Relaxed structures from a DFT study of interstitial H near the interface of Al2O3 on Ge(001)

They can include metastable forms and reference structures, such as a clean host or a free molecule. Learned potentials proposed many of the starting structures, and made any amorphous part.

A periodic cell (Al52Ge96H5O90, net moment 1 μB), relaxed in HSE06:
243
Lattice="11.3521 0 0 0 11.3521 0 0.9681 0.4424 29.8057" pbc="T T T"
O 8.544 8.738 0.085
Ge 5.163 10.611 0.308
Ge 2.109 2.06 0.45
Ge 4.418 4.255 0.455
Ge 7.544 1.422 0.64
Ge 10.593 4.838 0.744
Ge 1.069 6.51 0.802
Ge 7.462 7.454 0.816
Ge 9.893 9.698 0.87
Ge 3.616 0.58 1.637
Ge 5.994 2.921 1.875
Ge 0.332 3.012 1.938
Ge 3.081 5.731 1.95
Ge 5.826 8.826 1.959
Ge 8.815 5.813 2.079
Ge 0.157 8.376 2.1
Ge 8.791 0.06 2.186
H 2.452 10.827 2.352
Ge 4.46 7.257 3.322
Ge 10.298 1.53 3.401
Ge 7.33 4.375 3.358
Ge 4.681 1.625 3.51
Ge 1.763 4.307 3.475
Ge 1.538 9.875 3.471
Ge 7.336 9.997 3.533
Ge 10.117 7.156 3.639
Ge 8.79 2.945 4.782
Ge 5.916 5.827 4.767
Ge 0.277 0.092 4.872
Ge 5.966 0.1 4.91
Ge 3.144 2.918 4.906
Ge 0.292 5.716 4.887
Ge 3.065 8.572 4.853
Ge 8.74 8.621 4.982
Ge 1.717 1.488 6.304
Ge 7.398 1.535 6.282
Ge 10.197 4.324 6.269
Ge 4.541 4.399 6.261
Ge 1.674 7.167 6.309
Ge 7.314 7.171 6.311
Ge 4.497 10.023 6.256
Ge 10.189 10.066 6.321
Ge 8.783 0.123 7.736
Ge 0.261 2.918 7.69
Ge 5.96 2.968 7.674
Ge 3.109 5.764 7.712
Ge 8.787 5.758 7.683
Ge 0.252 8.611 7.7
Ge 5.91 8.624 7.697
Ge 3.128 11.428 7.713
Ge 4.547 1.525 9.113
Ge 10.212 1.531 9.14
Ge 1.679 4.345 9.124
Ge 7.389 4.351 9.109
Ge 4.508 7.208 9.112
Ge 10.183 7.187 9.132
Ge 1.682 10.027 9.1
Ge 7.344 10.039 9.128
Ge 3.072 2.895 10.534
Ge 8.785 2.94 10.547
Ge 5.97 5.801 10.473
Ge 3.077 8.614 10.513
Ge 8.76 8.616 10.549
Ge 11.654 11.466 10.513
Ge 11.628 5.781 10.557
Ge 5.978 11.491 10.565
Ge 4.542 4.369 11.825
Ge 4.483 10.055 11.889
Ge 10.209 10.087 11.894
Ge 1.666 1.49 12.025
Ge 7.417 1.54 12.03
Ge 10.231 4.319 11.965
Ge 1.675 7.246 11.986
Ge 7.327 7.185 11.972
Ge 5.916 3.026 13.317
Ge 3.158 5.754 13.26
Ge 8.81 5.756 13.337
Ge 5.849 8.648 13.314
Ge 11.607 8.749 13.366
Ge 3.121 11.408 13.41
Ge 8.938 11.494 13.424
Ge 11.534 2.841 13.47
Ge 1.781 4.297 14.647
Ge 7.337 10.077 14.606
Ge 4.631 1.48 14.732
Ge 10.17 7.291 14.693
Ge 7.43 4.309 14.786
Ge 4.454 7.186 14.759
Ge 1.628 10.137 14.933
Ge 10.11 1.604 15.161
Ge 11.754 5.877 15.842
Ge 6.441 0.49 15.981
Ge 6.246 6.05 16.001
Ge 8.539 8.566 16.035
Ge 3.09 2.78 16.111
Ge 2.769 8.345 16.163
Ge 7.921 2.469 16.378
Ge 0.563 0.432 16.571
O 7.443 7.239 16.674
O 1.488 7.055 16.823
H 11.036 5.198 17.023
O 1.756 1.901 17.089
O 6.368 3.139 17.38
O 9.092 9.488 17.377
H 5.936 11.503 17.371
O 3.593 9.104 17.464
O 3.568 3.539 17.646
O 5.772 5.843 17.726
O 8.7 2.335 18.052
O 11.704 10.989 18.082
O 6.477 9.154 18.204
Al 5.244 4.217 18.401
Al 6.597 7.35 18.547
Al 1.837 3.149 18.574
Al 0.982 6.754 18.587
Al 4.784 9.173 18.689
O 1.683 5.09 18.805
Al 7.045 2.407 18.975
O 11.407 3.063 18.979
Al 8.351 9.364 18.987
O 5.791 1.257 19.205
O 1.26 8.321 19.183
O 10.745 6.203 19.327
O 8.139 7.571 19.386
Al 11.695 9.776 19.381
Al 9.862 2.226 19.535
O 5.061 7.679 19.577
O 6.595 3.941 19.735
O 4.36 4.775 19.827
O 10.062 9.159 19.829
O 4.456 10.394 19.921
Al 11.196 4.579 20.029
O 7.716 10.651 20.047
O 2.488 3.015 20.225
Al 6.032 11.28 20.21
O 8.111 1.887 20.339
Al 2.704 4.929 20.328
Al 9.784 7.434 20.323
O 10.268 0.705 20.555
O 9.761 3.741 20.673
O 1.361 10.696 20.692
Al 5.618 4.43 21.135
O 2.953 6.579 21.076
Al 3.1 10.481 21.084
Al 8.55 0.318 21.343
O 1.057 4.972 21.274
Al 4.524 7.5 21.265
Al 11.626 0.445 21.649
Al 8.398 3.123 21.597
O 5.651 6.129 21.695
O 11.162 7.38 21.709
O 8.773 6.985 21.816
Al 2.731 2.394 21.87
Al 1.391 6.619 21.913
O 3.456 0.657 22.008
O 3.517 8.999 22.001
O 6.266 11.519 21.982
O 4.568 3.299 22.059
O 6.247 8.515 22.107
O 0.977 1.897 22.319
O 7.26 4.219 22.333
Al 7.071 6.982 22.279
O 8.81 1.679 22.565
O 8.504 10.35 22.673
Al 10.038 7.118 23.048
Al 4.915 0.606 23.052
Al 6.766 9.873 23.099
O 11.28 10.899 23.156
O 2.583 3.253 23.491
O 1.709 6.718 23.572
Al 4.303 3.461 23.806
Al 3.862 9.082 23.756
O 7.39 6.444 23.948
O 5.122 10.387 23.862
Al 0.905 2.699 24.04
Al 9.764 10.264 23.963
Al 7.113 4.589 24.093
O 10.382 5.802 24.221
O 10.009 8.472 24.169
O 4.842 1.833 24.304
Al 8.877 1.84 24.277
O 10.304 2.9 24.411
O 4.439 7.607 24.368
O 5.305 4.777 24.52
O 7.387 2.766 24.561
O 2.602 10.038 24.639
Al 1.057 10.926 24.56
Al 12.126 5.945 24.712
O 7.147 9.123 24.823
O 1.328 1.246 25.048
O 9.042 11.577 24.993
O 0.87 4.257 25.157
Al 9.943 4.406 25.369
Al 4.909 6.357 25.42
Al 7.649 7.473 25.364
O 11.234 10.075 25.584
O 8.166 4.716 25.654
Al 10.72 8.277 25.927
Al 5.197 1.48 26.046
O 12.025 7.013 26.119
O 6.598 0.389 26.174
Al 6.435 9.987 26.25
Al 7.327 3.241 26.313
O 9.052 7.647 26.399
Al 3.26 10.174 26.364
O 3.735 0.606 26.46
O 6.345 6.892 26.458
O 2.764 3.13 26.643
O 3.764 5.923 26.697
Al 8.415 11.686 26.738
Al 2.134 1.467 26.75
O 5.692 2.976 26.811
O 8.536 2.155 26.906
Al 0.909 3.862 26.93
O 4.893 9.616 26.934
O 10.454 4.07 27.026
O 2.76 8.543 26.971
O 1.704 11.001 27.228
Al 2.134 6.878 27.257
O 7.929 9.968 27.306
Al 11.283 10.578 27.434
O 11.95 2.195 27.468
Al 3.43 4.409 27.576
O 10.712 8.918 27.647
O 10.011 11.755 27.573
Al 10.163 2.289 27.748
O 1.755 5.132 27.828
Al 8.986 8.673 27.928
Al 6.396 6.842 28.264
Al 3.877 8.638 28.435
H 5.63 10.509 28.803
O 6.308 5.219 28.894
O 7.993 7.492 28.891
O 2.596 1.405 28.986
O 2.51 7.366 28.975
Al 2.156 11.074 28.994
O 5.227 7.779 29.053
H 10.997 4.995 29.172
O 3.948 3.882 29.296
O 11.8 10.77 29.315
O 9.675 2.626 29.424
O 3.344 9.975 29.435
O 7.52 0.685 29.549

A periodic cell (Al52Ge96H5O90, charge -1), relaxed in HSE06:
243
Lattice="11.3521 0 0 0 11.3521 0 0.9681 0.4424 29.8057" pbc="T T T"
O 6.228 0.239 0.009
O 8.59 8.737 0.121
Ge 2.506 2.059 0.369
Ge 4.433 4.309 0.396
Ge 4.99 10.397 0.521
Ge 7.408 1.381 0.718
Ge 10.644 4.732 0.797
Ge 1.065 6.48 0.804
Ge 7.53 7.416 0.828
Ge 9.935 9.724 0.9
H 1.812 0.346 1.493
Ge 0.445 2.841 1.838
Ge 5.866 2.885 1.885
Ge 3.081 5.695 1.96
Ge 8.839 5.729 2.087
Ge 0.22 8.38 2.11
Ge 5.9 8.699 2.072
Ge 3.213 11.207 2.062
Ge 8.782 0.055 2.207
Ge 4.493 1.484 3.418
Ge 10.34 1.521 3.38
Ge 1.73 4.233 3.44
Ge 7.303 4.286 3.365
Ge 4.482 7.155 3.386
Ge 1.744 9.804 3.47
Ge 10.135 7.137 3.622
Ge 7.362 9.98 3.581
Ge 8.797 2.879 4.783
Ge 5.942 5.745 4.804
Ge 0.348 11.383 4.805
Ge 5.915 0.087 4.884
Ge 3.124 2.878 4.894
Ge 0.295 5.667 4.866
Ge 3.105 8.457 4.942
Ge 8.762 8.582 5
Ge 1.716 1.444 6.296
Ge 7.383 1.489 6.27
Ge 4.546 4.325 6.267
Ge 10.193 4.284 6.257
Ge 1.668 7.076 6.341
Ge 7.329 7.128 6.321
Ge 4.519 9.977 6.276
Ge 10.246 10.027 6.291
Ge 0.262 2.88 7.68
Ge 5.966 2.915 7.688
Ge 3.122 5.694 7.727
Ge 8.801 5.717 7.688
Ge 0.269 8.566 7.707
Ge 5.935 8.587 7.709
Ge 3.133 11.391 7.711
Ge 8.807 11.431 7.7
Ge 4.552 1.482 9.121
Ge 10.211 1.497 9.128
Ge 1.683 4.292 9.132
Ge 7.394 4.316 9.109
Ge 4.515 7.17 9.109
Ge 10.192 7.151 9.137
Ge 1.692 9.993 9.101
Ge 7.375 10.005 9.121
Ge 3.08 2.855 10.543
Ge 8.792 2.909 10.545
Ge 5.979 5.771 10.475
Ge 3.089 8.583 10.511
Ge 11.659 11.438 10.506
Ge 11.641 5.748 10.557
Ge 8.776 8.584 10.554
Ge 6 11.457 10.56
Ge 4.547 4.342 11.826
Ge 4.497 10.027 11.884
Ge 10.219 10.062 11.895
Ge 1.669 1.46 12.028
Ge 7.425 1.516 12.03
Ge 10.238 4.292 11.963
Ge 1.684 7.221 11.986
Ge 7.335 7.16 11.973
Ge 5.924 3.006 13.319
Ge 3.168 5.735 13.26
Ge 8.822 5.736 13.335
Ge 5.86 8.628 13.314
Ge 11.618 8.729 13.366
Ge 3.134 11.385 13.408
Ge 8.948 11.475 13.422
Ge 11.542 2.821 13.47
Ge 1.787 4.284 14.646
Ge 7.342 10.067 14.605
Ge 4.634 1.467 14.736
Ge 10.177 7.275 14.693
Ge 7.432 4.303 14.785
Ge 4.46 7.174 14.759
Ge 1.634 10.128 14.931
Ge 10.113 1.592 15.156
Ge 11.764 5.867 15.844
Ge 6.45 0.485 15.98
Ge 6.253 6.048 16.003
Ge 8.547 8.56 16.032
Ge 3.094 2.775 16.113
Ge 2.776 8.342 16.159
Ge 7.929 2.468 16.372
Ge 0.567 0.432 16.566
O 7.448 7.237 16.677
O 1.492 7.055 16.823
H 11.052 5.186 17.027
O 1.757 1.902 17.094
O 6.369 3.157 17.375
O 9.097 9.487 17.373
H 5.948 11.489 17.368
O 3.597 9.108 17.46
O 3.566 3.546 17.646
O 5.769 5.856 17.727
O 8.703 2.351 18.047
O 11.698 10.999 18.08
O 6.477 9.163 18.198
Al 5.241 4.229 18.4
Al 6.595 7.36 18.548
Al 1.839 3.163 18.575
Al 0.983 6.77 18.587
Al 4.785 9.188 18.686
O 1.682 5.105 18.806
Al 7.046 2.43 18.968
O 11.408 3.079 18.978
Al 8.35 9.377 18.981
O 5.789 1.283 19.196
O 1.257 8.339 19.177
O 10.745 6.221 19.326
O 8.138 7.585 19.384
Al 11.694 9.794 19.383
Al 9.861 2.245 19.535
O 5.059 7.699 19.58
O 6.59 3.961 19.731
O 4.359 4.799 19.821
O 10.06 9.176 19.828
O 4.457 10.418 19.91
Al 11.199 4.596 20.027
O 7.717 10.675 20.028
O 2.487 3.036 20.225
Al 6.033 11.305 20.197
O 8.11 1.912 20.332
Al 2.705 4.95 20.328
Al 9.785 7.452 20.323
O 10.266 0.727 20.555
O 9.76 3.762 20.669
O 1.36 10.723 20.686
Al 5.617 4.46 21.133
O 2.951 6.603 21.075
Al 3.101 10.514 21.077
Al 8.535 0.342 21.34
O 1.058 4.99 21.271
Al 4.52 7.53 21.273
Al 11.627 0.473 21.65
Al 8.395 3.147 21.595
O 5.651 6.16 21.691
O 11.164 7.4 21.709
O 8.773 7.014 21.811
Al 2.726 2.427 21.877
Al 1.391 6.634 21.918
O 3.463 0.693 21.992
O 3.511 9.033 21.994
O 6.28 11.56 21.962
O 4.552 3.345 22.057
O 6.252 8.548 22.093
O 0.981 1.92 22.325
O 7.257 4.254 22.319
Al 7.07 7.014 22.275
O 8.802 1.7 22.558
O 8.503 10.368 22.658
Al 4.926 0.648 23.032
Al 10.032 7.148 23.048
Al 6.765 9.895 23.103
O 11.291 10.929 23.157
O 2.574 3.289 23.5
O 1.719 6.717 23.573
Al 4.296 3.501 23.809
Al 3.854 9.134 23.752
O 5.123 10.427 23.833
O 7.393 6.482 23.943
Al 9.771 10.291 23.94
Al 0.9 2.724 24.058
Al 7.114 4.624 24.085
O 10.371 5.831 24.208
O 10.008 8.508 24.161
O 4.851 1.872 24.28
Al 8.873 1.868 24.272
O 4.455 7.655 24.324
O 10.3 2.921 24.387
O 7.387 2.805 24.533
O 5.303 4.822 24.508
O 2.599 10.083 24.64
Al 1.056 10.978 24.581
Al 12.11 5.978 24.715
O 7.135 9.152 24.825
O 9.049 11.594 24.962
O 1.313 1.293 25.083
O 12.165 4.288 25.166
Al 9.956 4.42 25.36
Al 4.899 6.411 25.395
Al 7.647 7.505 25.368
O 8.175 4.746 25.637
O 11.24 10.114 25.593
Al 10.709 8.337 25.929
Al 5.21 1.505 26.023
O 6.605 0.405 26.131
O 11.996 7.074 26.093
Al 7.341 3.268 26.294
Al 6.423 10.012 26.263
O 3.74 0.651 26.422
O 9.045 7.706 26.402
Al 3.25 10.227 26.377
O 6.337 6.921 26.452
O 2.722 3.198 26.618
O 3.699 6.006 26.617
Al 8.424 11.695 26.689
Al 2.163 1.522 26.831
O 8.546 2.155 26.84
O 5.715 2.993 26.779
Al 12.221 3.88 26.948
O 4.877 9.652 26.933
O 10.416 4.063 27.032
O 2.725 8.598 26.973
Al 2.085 6.942 27.24
O 7.922 10.011 27.311
O 1.717 11.051 27.254
O 11.937 2.223 27.539
Al 3.363 4.519 27.516
Al 11.304 10.62 27.462
O 9.997 0.412 27.567
O 10.716 8.964 27.657
Al 10.129 2.291 27.776
O 1.69 5.206 27.773
Al 8.992 8.73 27.947
Al 6.418 6.88 28.267
Al 3.823 8.645 28.448
O 2.744 1.469 28.885
O 7.991 7.57 28.896
O 6.479 5.287 28.956
O 2.474 7.379 28.97
O 5.181 7.761 29.014
H 5.602 10.34 28.955
Al 2.178 11.172 29.034
O 4.007 4.107 29.127
H 11.018 4.976 29.218
O 11.81 10.851 29.338
O 9.489 2.546 29.412
O 3.289 9.978 29.452

A periodic cell (Al52Ge96H5O90, net moment 1 μB), relaxed in HSE06:
243
Lattice="11.3521 0 0 0 11.3521 0 0.9681 0.4424 29.8057" pbc="T T T"
O 8.586 8.735 0.112
Ge 2.203 2.188 0.413
Ge 4.428 4.286 0.418
Ge 4.999 10.428 0.493
Ge 7.431 1.39 0.702
Ge 10.618 4.819 0.755
Ge 1.08 6.51 0.795
Ge 7.517 7.428 0.818
Ge 9.93 9.716 0.884
H 1.952 0.474 1.554
Ge 5.892 2.879 1.894
Ge 0.33 3.005 1.981
Ge 3.091 5.717 1.951
Ge 5.893 8.722 2.049
Ge 8.829 5.765 2.095
Ge 0.222 8.394 2.105
Ge 3.276 11.21 2.114
Ge 8.778 0.044 2.19
Ge 10.32 1.478 3.405
Ge 7.315 4.301 3.363
Ge 4.497 7.173 3.38
Ge 4.53 1.502 3.451
Ge 1.776 4.298 3.491
Ge 1.742 9.813 3.468
Ge 10.149 7.153 3.628
Ge 7.362 9.981 3.577
Ge 8.806 2.896 4.791
Ge 5.954 5.759 4.804
Ge 0.369 11.386 4.827
Ge 5.942 0.093 4.899
Ge 3.143 2.885 4.914
Ge 0.299 5.698 4.896
Ge 3.118 8.473 4.936
Ge 8.767 8.591 4.999
Ge 1.728 1.457 6.31
Ge 7.402 1.495 6.282
Ge 4.563 4.342 6.277
Ge 10.206 4.294 6.268
Ge 7.34 7.138 6.325
Ge 4.53 9.989 6.279
Ge 10.25 10.031 6.298
Ge 1.685 7.101 6.354
Ge 0.271 2.89 7.691
Ge 5.981 2.925 7.693
Ge 3.135 5.709 7.733
Ge 8.807 5.726 7.694
Ge 0.278 8.58 7.718
Ge 5.943 8.596 7.712
Ge 3.145 11.399 7.718
Ge 8.822 11.439 7.712
Ge 4.565 1.489 9.125
Ge 10.223 1.505 9.138
Ge 1.695 4.303 9.136
Ge 7.404 4.324 9.117
Ge 4.527 7.181 9.116
Ge 10.202 7.157 9.14
Ge 1.702 10.005 9.109
Ge 7.385 10.011 9.124
Ge 3.091 2.862 10.545
Ge 5.988 5.777 10.48
Ge 3.096 8.59 10.516
Ge 11.669 11.445 10.514
Ge 8.8 2.915 10.551
Ge 11.649 5.755 10.561
Ge 8.784 8.589 10.556
Ge 6.009 11.462 10.563
Ge 4.556 4.347 11.829
Ge 4.506 10.032 11.886
Ge 10.226 10.067 11.896
Ge 1.68 1.466 12.03
Ge 7.433 1.52 12.034
Ge 10.247 4.297 11.966
Ge 1.691 7.226 11.988
Ge 7.343 7.165 11.976
Ge 5.929 3.007 13.32
Ge 3.173 5.738 13.261
Ge 8.829 5.739 13.337
Ge 5.866 8.63 13.316
Ge 11.623 8.732 13.366
Ge 3.141 11.388 13.409
Ge 8.954 11.477 13.424
Ge 11.549 2.824 13.471
Ge 1.792 4.285 14.645
Ge 7.349 10.068 14.605
Ge 4.639 1.468 14.737
Ge 10.182 7.278 14.694
Ge 7.437 4.305 14.783
Ge 4.463 7.177 14.759
Ge 1.637 10.129 14.929
Ge 10.116 1.597 15.155
Ge 11.765 5.866 15.842
Ge 6.453 0.483 15.98
Ge 6.254 6.047 16
Ge 8.549 8.558 16.033
Ge 3.096 2.773 16.11
Ge 2.775 8.34 16.158
Ge 7.923 2.471 16.37
Ge 0.567 0.432 16.562
O 7.451 7.234 16.674
O 1.494 7.053 16.819
H 11.049 5.187 17.023
O 1.757 1.9 17.087
O 6.363 3.152 17.371
O 9.097 9.486 17.374
H 5.955 11.495 17.371
O 3.595 9.108 17.456
O 3.564 3.545 17.642
O 5.77 5.851 17.723
O 8.698 2.349 18.041
O 11.697 10.995 18.074
O 6.476 9.157 18.194
Al 5.237 4.226 18.395
Al 6.594 7.355 18.544
Al 1.835 3.158 18.568
Al 0.98 6.766 18.583
Al 4.783 9.183 18.681
O 1.677 5.1 18.802
Al 7.039 2.423 18.963
O 11.404 3.074 18.971
Al 8.346 9.373 18.98
O 5.781 1.277 19.195
O 1.255 8.334 19.174
O 10.742 6.217 19.323
O 8.135 7.58 19.384
Al 11.689 9.786 19.374
Al 9.857 2.241 19.525
O 5.058 7.691 19.574
O 6.589 3.954 19.73
O 4.355 4.793 19.818
O 10.056 9.171 19.828
O 4.452 10.409 19.907
Al 11.195 4.591 20.02
O 7.709 10.668 20.028
O 2.482 3.029 20.219
Al 6.025 11.299 20.196
O 8.105 1.903 20.323
Al 2.7 4.942 20.323
Al 9.78 7.446 20.32
O 10.261 0.72 20.544
O 9.756 3.756 20.661
O 1.355 10.714 20.681
Al 5.611 4.451 21.128
O 2.946 6.594 21.072
Al 3.095 10.503 21.069
Al 8.538 0.336 21.327
O 1.053 4.982 21.27
Al 4.515 7.519 21.262
Al 11.62 0.463 21.636
Al 8.387 3.143 21.58
O 5.645 6.15 21.691
O 11.158 7.393 21.708
O 8.767 7.008 21.814
Al 2.721 2.416 21.866
Al 1.386 6.627 21.912
O 3.45 0.68 21.994
O 3.507 9.022 21.99
O 6.263 11.544 21.965
O 4.55 3.33 22.052
O 6.24 8.538 22.098
O 0.969 1.912 22.312
O 7.253 4.242 22.321
Al 7.063 7.005 22.274
O 8.797 1.696 22.548
O 8.493 10.365 22.654
Al 4.912 0.636 23.033
Al 10.03 7.14 23.045
Al 6.755 9.895 23.093
O 11.276 10.915 23.143
O 2.566 3.278 23.489
O 1.712 6.717 23.57
Al 3.853 9.119 23.743
Al 4.289 3.491 23.799
O 5.115 10.418 23.845
O 7.38 6.471 23.946
Al 9.755 10.282 23.932
Al 0.886 2.721 24.029
Al 7.109 4.611 24.083
O 10.367 5.826 24.215
O 10.005 8.501 24.162
O 4.837 1.863 24.284
Al 8.866 1.86 24.257
O 4.444 7.648 24.345
O 10.294 2.914 24.39
O 7.381 2.788 24.544
O 5.298 4.807 24.506
O 2.596 10.071 24.633
Al 1.047 10.951 24.551
Al 12.109 5.968 24.709
O 7.134 9.149 24.823
O 1.303 1.273 25.047
O 9.044 11.591 24.963
O 0.82 4.277 25.16
Al 9.947 4.415 25.361
Al 4.908 6.395 25.393
Al 7.644 7.501 25.361
O 8.168 4.733 25.642
O 11.247 10.1 25.59
Al 10.714 8.318 25.924
Al 5.198 1.504 26.023
O 6.593 0.406 26.142
O 12.005 7.05 26.104
Al 7.329 3.259 26.298
Al 6.419 10.009 26.255
O 3.729 0.641 26.431
O 9.045 7.691 26.397
Al 3.25 10.211 26.362
O 6.339 6.918 26.455
O 2.733 3.165 26.603
O 3.729 5.976 26.638
Al 2.13 1.499 26.731
Al 8.416 11.695 26.691
O 5.691 3.001 26.783
O 8.526 2.154 26.877
Al 0.88 3.872 26.936
O 4.876 9.652 26.947
O 10.426 4.056 27.032
O 2.734 8.584 26.968
Al 2.109 6.916 27.236
O 1.713 11.052 27.246
O 7.917 10.005 27.31
Al 11.296 10.608 27.443
O 11.949 2.209 27.515
Al 3.401 4.467 27.503
O 9.999 0.41 27.559
O 10.712 8.953 27.652
Al 10.134 2.284 27.765
O 1.726 5.169 27.786
Al 8.985 8.715 27.928
Al 6.407 6.875 28.265
Al 3.843 8.655 28.434
O 6.416 5.269 28.938
O 7.993 7.547 28.892
H 5.57 10.404 28.926
O 2.712 1.47 28.988
O 2.495 7.374 28.962
O 5.196 7.779 29.031
Al 2.169 11.157 29.015
O 3.984 4.015 29.169
H 11.01 4.943 29.195
O 11.806 10.841 29.328
O 9.535 2.551 29.419
O 3.29 9.98 29.449
O 7.214 0.703 29.791
